Simulation summary

HSE06 run on Ag2NiGeSe4 (I-4), no spin finished: density of states within about 0.4 eV of the Fermi level = 0.547 states/eV per atom, energy relative to the ferromagnetic start = 1352 meV per Ni atom
optPBE-vdW run on La6CuAuAl6Si4 (P-62m), +1.5% biaxial strain in the (0001) plane finished: density of states within about 0.4 eV of the Fermi level = 0.482 states/eV per atom
r2SCAN run on Nb3Mo2Ru (Cmmm), +1.5% biaxial strain in the (001) plane, other dimensions held finished: density of states within about 0.4 eV of the Fermi level = 0.559 states/eV per atom, energy relative to the unstrained cell = 11.86 meV/atom, mean in-plane stress, positive in tension = 7.896 GPa
OFR2 run on CoFe7B4 (Amm2) finished: density of states within about 0.4 eV of the Fermi level = 0.716 states/eV per atom, spin polarisation near the Fermi level = -19.59 %, largest spin moment on one atom = 2.084 μB